DFT results

At the LAK level, GaAlAsP (Cm) (+3% uniaxial strain along [100]) shows a directional harmonic mean hole mass ⟨1/m_h*⟩⁻¹ of 0.285 m₀.